B7Bi3As2Sb2 in R3m by hybrid DFT (HSE06) → theoretical smallest direct gap 0.869 eV